Calculated properties

compound  system  theory  remark  distance from Si to its nearest bonded N neighbour [angstrom]  length of the longest silicon–nitrogen bond [angstrom]  bond length between surface Si and adsorbate C [angstrom]
bare β-Si3N4(10-10)  surface Si atom (bonded to 3 N, and to C of the adsorbate; 0.5 Å above the adsorbate-free surface's top heavy atom; one of 2 alike) beside reacted InMe3 (split into CH3In (on N) and 2 × CH3 (on Si)), coverage 0.76 per nm²  r2SCAN+rVV10  other products may be lower  1.72  1.76  1.85